DFT results

α-aluminum(III) oxide, Re_Al defect, charge +2, spin 1, about C1 symmetry, nucleus: Al with 6 O at 1.84 to 1.96 Å, 3.33 Å from the atom with the most spin, the lower in axial coupling's size of 2 such by HSE06 (remark: the isotropic part lacks core polarization) => principal ²⁷Al hyperfine coupling of smallest magnitude 5.87 MHz, intermediate-magnitude principal component of A(²⁷Al) 6.03 MHz, largest-magnitude principal value of the ²⁷Al hyperfine tensor 8.98 MHz
wurtzite AlN (P63mc), Cd on Al's site, charge +1, spin 1, about C1 symmetry, nucleus: Al with 4 N at 1.87 to 1.89 Å, 1.89 Å from the atom with the most spin, the lower in isotropic coupling's size of 2 such by HSE06 (remark: the isotropic part lacks core polarization) => principal ²⁷Al hyperfine coupling of smallest magnitude -10.4 MHz, intermediate-magnitude principal component of A(²⁷Al) -11.2 MHz, largest-magnitude principal value of the ²⁷Al hyperfine tensor -11.3 MHz